| formula | space group | case | method | vacuum work function [eV] |
|---|---|---|---|---|
| FeCo | R-3m | (01-12) surface | r²SCAN | 5.10 |